With WC, we obtain for Al5N2Sb3 (space group #44) a ΔHf of -0.41 eV atom⁻¹. With PET-OMat-S (machine-learned potential), we obtain for YZrAg4 (space group #65) a ΔHf of -0.19 eV atom⁻¹. With RPA@r²SCAN, we obtain for NbRh2 (space group #65) a ΔHf of -0.51 eV atom⁻¹. With GGA-PBEsol, we obtain for HgMg4Se4Te (space group Imm2) a ΔHf of -0.92 eV atom⁻¹. Calculations on WRh2 (space group Cmcm) with MS2 (remark: doubtful: it includes the strain energy of another functional's geometry) yield a ΔHf of -0.21 eV atom⁻¹. With PET-OMAD-S (machine-learned potential), we obtain for Ti2CN4 (space group #164) a ΔHf of -0.97 eV atom⁻¹. Calculations on BaCdF4 (space group #36) with vdW-DF-C09 (remark: doubtful: it includes the strain energy of another functional's geometry) yield a ΔHf of -3.20 eV atom⁻¹. Calculations on NaLiBe2Sb2 (space group #164) with GGA-PBEsol yield a ΔHf of -0.19 eV atom⁻¹. With GGA-PBEsol, we obtain for Ga3AlSb2As2 (space group Fmm2) a ΔHf of -0.20 eV atom⁻¹. Calculations on Sr3AlO4F (space group I4/mcm) with r²SCAN yield a ΔHf of -3.35 eV atom⁻¹. Calculations on V3WGa2C2 (space group #156) with r²SCAN yield a ΔHf of -0.46 eV atom⁻¹. With r²SCAN, we obtain for CaCuGe (space group #129) a ΔHf of -0.49 eV atom⁻¹.